First-principles data

Crystal	Symmetry	Functional	Enthalpy of mixing ΔH_mix from the F-43m end members AuPbSb and AuPbBi [meV/atom]
Au2Pb2BiSb	P-4m2	RPA@r²SCAN	-5.853